Computed values

| Compound | Space group | System | Functional | Remark | Result |
|---|---|---|---|---|---|
| tetragonal BaTiO3 | P4mm | Mg substituting for Ti, 12.5% Mg | r2SCAN meta-GGA | - | lattice parameter a 4.005 Å; lattice parameter c 4.073 Å; doped-site bond distance d<sub>avg</sub>, averaged over the 6 nearest neighbours 2.112 Å; relative change in mean atomic volume 0.919 % |
| LaYCu<sub>2</sub>Si<sub>2</sub> | - | (11-20)-oriented film, ≈8-Å-thick layer with the outermost Cu substituted by Au, indices in the ordered crystal's lattice basis | vdW-DF3-opt1 | - | work function 3.93 eV |
| La<sub>2</sub>Y<sub>3</sub> | R-3m | (10-11) surface plane, 9.3 Å thick | r2SCAN meta-GGA | - | average nearest-neighbour interatomic distance 3.502 Å; z<sub>max</sub> − z<sub>min</sub> of the slab's atomic positions 8.282 Å; shortest interatomic distance d<sub>min</sub> 3.435 Å |
| ordered Cs<sub>0.5</sub>Rb<sub>0.5</sub>HCl<sub>2</sub> | I422 | (100) surface plane, 10.7 Å thick | HSE06 hybrid DFT | - | ionization potential (IP) 7.70 eV |
| ZrInSb<sub>2</sub> | Amm2 | - | AM05 | doubtful: it includes the strain energy of another functional's geometry | formation energy per atom -0.37 eV atom⁻¹ |
| ordered Hf<sub>1.5</sub>Zr<sub>0.5</sub>CN | P4mm | - | r2SCAN meta-GGA | - | lattice parameter a 3.243 Å; lattice parameter c 9.222 Å |
| CaPt<sub>2</sub>Ga<sub>2</sub> | P4/nmm | - | HSE06 hybrid DFT | - | mean density of states in a window of roughly ±0.4 eV centred on E<sub>F</sub> 0.353 states/eV per atom |
| ScNi2P2 | P-3m1 | Ta substituting for Sc, 1 in 6 | optPBE-vdW | - | mean density of states in a window of roughly ±0.4 eV centred on E<sub>F</sub> 0.693 states/eV per atom |
| CdSiN<sub>2</sub> | I-42d | - | HSE06 hybrid DFT | - | lattice parameter a 4.785 Å; lattice parameter c 8.184 Å; density ρ 5.973 g/cm^3; average nearest-neighbour interatomic distance 1.878 Å; shortest interatomic distance d<sub>min</sub> 1.747 Å |
| Ga4AlAsSb4 | Cm | - | DFT (PBEsol) | - | average volume per atom 27.6 Å^3/atom |
| Pb8S7Se | Cmmm | P substituting for S (site 2 of 3), 1 in 14 | MACE-MPA-0 (machine-learned potential) | - | substitution energy E<sub>sub</sub> 1.65 eV |
| alpha-AgGaO2 | R-3m | Mo substituting for Ga, 1 in 7 | HSE06 hybrid DFT | doubtful: it includes the strain energy of another functional's geometry | substitution energy E<sub>sub</sub> 0.98 eV |